Calculated properties

Calculations on bcc Mo asymmetric Σ75 (3 -4 0)/(2 -11 10) GB, 52.2° misorientation, with interstitial C (site ranked 87 of 140 from the most stable by a learned potential, 0.67 solute atoms per nm²) with PBEsol + Landauer transport (remark: the same calculation in r2SCAN missed its lab check on pure metals' clean boundaries) yield a RA_doped − RA_clean of 0.035 fΩ m², a specific resistance of 0.941 fΩ m², a mean reflection coefficient for electrons arriving from the (3 -4 0) grain of 53.7 %, a mean reflection coefficient for electrons arriving from the (2 -11 10) grain of 53.0 % and a Landauer conductance divided by cross-sectional area of 0.5669 ×10¹⁵ S/m².
Calculations on W at the Σ11 (113)[1-10] symmetric tilt grain boundary in fcc Cu (substituting for Cu, 3.14 solute atoms per nm²) with r²SCAN + Landauer transport (remark: this method missed its lab check on pure metals' clean boundaries; may not be converged) yield a RA_doped − RA_clean of 1 fΩ m², a specific resistance of 1.06 fΩ m², a 1 − T̄ (T̄ = mean electron transmission probability) of 54.7 % and a Landauer conductance divided by cross-sectional area of 0.5133 ×10¹⁵ S/m².
With PBEsol + Landauer transport, we obtain for the Si-on-Ni substitutional defect at a CsCl-type NiAl Σ5 (210)[001] symmetric tilt CSL boundary (5.45 solute atoms per nm²) (remark: the same calculation in r2SCAN missed its lab check on pure metals' clean boundaries; may not be converged) a RA_doped − RA_clean of 0.481 fΩ m², a specific resistance of 1.26 fΩ m², a 1 − T̄ (T̄ = mean electron transmission probability) of 56.4 % and a Landauer conductance divided by cross-sectional area of 0.4460 ×10¹⁵ S/m².
Calculations on Mo at the (11-24)[1-100] symmetric tilt grain boundary in hcp Ru (substituting for Ru, 3.1 solute atoms per nm²) with PBEsol + Landauer transport (remark: the same calculation in r2SCAN missed its lab check on pure metals' clean boundaries; may not be converged) yield a RA_doped − RA_clean of 0 fΩ m², a specific resistance of 0.742 fΩ m², a 1 − T̄ (T̄ = mean electron transmission probability) of 56.5 % and a Landauer conductance divided by cross-sectional area of 0.7620 ×10¹⁵ S/m².